DFT results

Crystal & Space group & Method & Incompressibility [GPa] \\
\hline
Ta$_{15}$W & Pm$\bar{3}$m & r2SCAN & 208 \\
Y2Ni2Si & Immm & r2SCAN & 105 \\